Ca<sub>3</sub>GaO (Pm-3m), substitutional Pb impurity at the Ga site (PbGa), 1 of 7 replaced; DFT-PBEsol; electronic DOS in a window of about ±0.4 eV centered on the Fermi energy 0.543 states/eV per atom
C15 TaV<sub>2</sub> (Fd-3m); DFT-r2SCAN; electronic DOS in a window of about ±0.4 eV centered on the Fermi energy 1.361 states/eV per atom
ZrVCu2Ga4 (P4mm); DFT-PBEsol; electronic DOS in a window of about ±0.4 eV centered on the Fermi energy 0.549 states/eV per atom
MgCu<sub>3</sub>Zn<sub>9</sub> (P-1), neutral Mg-on-Zn antisite (MgZn) (14-fold site), 26-site supercell; N12; electronic DOS in a window of about ±0.4 eV centered on the Fermi energy 0.284 states/eV per atom
Ca<sub>2</sub>Pt<sub>4</sub>Ga<sub>3</sub>Al (P-4m2), neutral vacant Pt site (VPt) (site 3 of 3), 30-site supercell; DFT-r2SCAN; electronic DOS in a window of about ±0.4 eV centered on the Fermi energy 0.412 states/eV per atom
RuPtNi<sub>2</sub>Al<sub>2</sub> (P4mm), neutral vacant Ru site (VRu), 24-site supercell; DFT-PBEsol; electronic DOS in a window of about ±0.4 eV centered on the Fermi energy 0.787 states/eV per atom
Sr<sub>2</sub>ZrAlO<sub>6</sub> (Fm-3m), neutral vacant Sr site (VSr), 30-site supercell; HISS; electronic DOS in a window of about ±0.4 eV centered on the Fermi energy 0.436 states/eV per atom
PdRh<sub>2</sub>Se<sub>4</sub> (Fd-3m), substitutional Ru impurity at the Rh site (RuRh), 25% Ru doping; MS-PBEl; electronic DOS in a window of about ±0.4 eV centered on the Fermi energy 0.576 states/eV per atom
2H-niobium diselenide (P6<sub>3</sub>/mmc), substitutional Mg impurity at the Nb site (MgNb), 1 of 8 replaced; r²SCAN+D3(BJ); electronic DOS in a window of about ±0.4 eV centered on the Fermi energy 0.572 states/eV per atom
CaAuF<sub>4</sub> (I4/mcm); DFT-PBEsol (remark: doubtful: the average over energy may be far from the value at the Fermi level itself, and can even change the other way); electronic DOS in a window of about ±0.4 eV centered on the Fermi energy 0.425 states/eV per atom
Hf<sub>2</sub>ZrPd<sub>9</sub> (P4/mmm), neutral interstitial H atom (H<sub>i</sub>), 24-site supercell; r²SCAN+SOC (remark: doubtful: the average over energy may be far from the value at the Fermi level itself, and can even change the other way); electronic DOS in a window of about ±0.4 eV centered on the Fermi energy 0.274 states/eV per atom
Nb<sub>3</sub>WMo<sub>4</sub> (P4/mmm), substitutional Ta impurity at the Mo site (TaMo) (8-fold site), 25% Ta doping; DFT-PBEsol; electronic DOS in a window of about ±0.4 eV centered on the Fermi energy 0.696 states/eV per atom
Ca<sub>6</sub>AuZn<sub>5</sub> (C2/m); DFT-HSE06; electronic DOS in a window of about ±0.4 eV centered on the Fermi energy 0.543 states/eV per atom
TiRhAl5 (P4/mmm), Co substituting for Rh, 1 in 4; DFT-r2SCAN; electronic DOS in a window of about ±0.4 eV centered on the Fermi energy 0.368 states/eV per atom
Y6Bi5Te (C2/m); r²SCAN+D3(BJ); electronic DOS in a window of about ±0.4 eV centered on the Fermi energy 0.211 states/eV per atom
HfTi<sub>3</sub>Ge<sub>2</sub>Si<sub>6</sub> (C2), substitutional Al impurity at the Ge site (AlGe) (10-fold site), 1 of 6 replaced; DFT-PBEsol; electronic DOS in a window of about ±0.4 eV centered on the Fermi energy 0.375 states/eV per atom
Y<sub>2</sub>Ir<sub>3</sub>Rh (R-3m); DFT-r2SCAN; electronic DOS in a window of about ±0.4 eV centered on the Fermi energy 0.680 states/eV per atom; Hill shear modulus 84.51 GPa; Young's modulus (Voigt–Reuss–Hill average) 222.4 GPa; single-crystal elastic constant C11 328.9 GPa; single-crystal elastic constant C12 156.5 GPa; single-crystal elastic constant C13 128.9 GPa
ZrPdAl<sub>5</sub> (P4/mmm), substitutional Ni impurity at the Pd site (NiPd), 1 of 4 replaced; DFT-HSE06; electronic DOS in a window of about ±0.4 eV centered on the Fermi energy 0.310 states/eV per atom
Ti<sub>4</sub>AgIn<sub>3</sub> (I4/mmm), neutral In-on-Ti antisite (InTi), 32-site supercell; DFT-r2SCAN; electronic DOS in a window of about ±0.4 eV centered on the Fermi energy 0.909 states/eV per atom
EuC<sub>2</sub> (europium dicarbide) (I4/mmm), neutral interstitial O atom (O<sub>i</sub>), 24-site supercell; DFT-PBEsol; electronic DOS in a window of about ±0.4 eV centered on the Fermi energy 2.100 states/eV per atom; spin polarization near E<sub>F</sub> 93.41 %; net spin magnetic moment per cell 54.01 μB; largest local spin magnetic moment μ<sub>spin</sub> 6.505 μB
LiRuPb<sub>2</sub>O<sub>6</sub> (P2<sub>1</sub>/c), substitutional N impurity at the O site (NO) (site 3 of 3), 1 of 24 replaced; DFT-r2SCAN; electronic DOS in a window of about ±0.4 eV centered on the Fermi energy 0.194 states/eV per atom; spin polarization near E<sub>F</sub> -12.10 %; net spin magnetic moment per cell 5.675 μB; largest local spin magnetic moment μ<sub>spin</sub> 1.318 μB
LaCoIn<sub>5</sub> (P4/mmm); DFT-HSE06; electronic DOS in a window of about ±0.4 eV centered on the Fermi energy 0.342 states/eV per atom
SrMgZnGa<sub>2</sub> (I-4m2), substitutional Cd impurity at the Ga site (CdGa), 1 of 10 replaced; DFT-PBEsol; electronic DOS in a window of about ±0.4 eV centered on the Fermi energy 0.442 states/eV per atom
Ti<sub>2</sub>TaB<sub>6</sub> (P-31m); TASK; electronic DOS in a window of about ±0.4 eV centered on the Fermi energy 0.205 states/eV per atom